First-principles data

According to rMS-RPBEl, Ga₂Al₃AsSb₄ [Cm, No. 8] has a reciprocal of the direction-averaged inverse hole effective mass of 0.144 m_0.
At the vdW-DF2 level, Pb₂GeBr₆ [P3̄1m, No. 162] shows a reciprocal of the direction-averaged inverse hole effective mass of 0.933 m_0, a G_VRH of 6.88 GPa, a Young's modulus E in the Hill approximation of 17.95 GPa, a c11 of 32.53 GPa, a c12 of 11.19 GPa and a c13 of 10.01 GPa.
At the r2SCAN meta-GGA level, AgAuAl₂O₄ [P6̄m2, No. 187] shows a reciprocal of the direction-averaged inverse hole effective mass of 0.482 m_0.
At the DFT-LDA level, ScTaO₄ [P2/m, No. 10] (remark: doubtful) shows a reciprocal of the direction-averaged inverse hole effective mass of 2.310 m_0.
According to DFT (PBEsol), Y₄N₂STeSe [Cm, No. 8] has a reciprocal of the direction-averaged inverse hole effective mass of 0.396 m_0, a median ħω of optical transitions of 4.722 eV and a mixing enthalpy with respect to C2/m Y₄N₂STe₂ and C2/m Y₄N₂SSe₂ of 6.599 meV atom⁻¹.
At the HSE06 hybrid DFT level, InGa₃As₂Sb₂ [Cm, No. 8] (remark: doubtful: the gap is so narrow that the bands may be inverted) shows a reciprocal of the direction-averaged inverse hole effective mass of 0.081 m_0.
At the r2SCAN meta-GGA level, Ga₂AlIn₃N₆ [P1, No. 1] shows a reciprocal of the direction-averaged inverse hole effective mass of 0.310 m_0, a median ħω of optical transitions of 6.527 eV and a mixing enthalpy with respect to Cc GaAl₂N₃ and Cc GaIn₂N₃ of 26.01 meV atom⁻¹.
According to DFT (PBEsol), Cs₂Ga₂As₂O [C2/m, No. 12] (remark: doubtful) has a reciprocal of the direction-averaged inverse hole effective mass of 0.454 m_0.
According to r2SCAN meta-GGA, CsRbK₄O₂Cl₂ [P4/m, No. 83] (remark: doubtful) has a reciprocal of the direction-averaged inverse hole effective mass of 0.964 m_0.
According to r2SCAN meta-GGA, Na₂CdSiSe₂S₂ [C2, No. 5] has a reciprocal of the direction-averaged inverse hole effective mass of 0.872 m_0 and a mixing enthalpy with respect to I4̄2m Na₂CdSiSe₄ and I4̄2m Na₂CdSiS₄ of 0.256 meV atom⁻¹.
According to DFT-LDA, AlIn₂GaTeSeS₂ [Pm, No. 6] has a reciprocal of the direction-averaged inverse hole effective mass of 0.458 m_0.
At the r2SCAN meta-GGA level, scheelite LuNbO₄ shows a reciprocal of the direction-averaged inverse hole effective mass of 2.060 m_0.
According to rVV10, a two-dimensional crystal of HfSnPtSe₆ [R3, No. 146] (1-layer-thick film) has a reciprocal of the direction-averaged inverse hole effective mass of 0.315 m_0.
At the r2SCAN meta-GGA level, Nb₂CoIrPb₂ [P4̄m2, No. 115] (remark: doubtful) shows a reciprocal of the direction-averaged inverse hole effective mass of 0.439 m_0.
According to DFT (PBEsol), Tl₂PtCl₅Br [I4mm, No. 107] (remark: doubtful) has a reciprocal of the direction-averaged inverse hole effective mass of 1.261 m_0.
According to r2SCAN meta-GGA, Li₄Ge₂S₅O [Cm, No. 8] has a reciprocal of the direction-averaged inverse hole effective mass of 0.907 m_0 and a mixing enthalpy with respect to Imm2 Li₂GeO₃ and Imm2 Li₂GeS₃ of 90.14 meV atom⁻¹.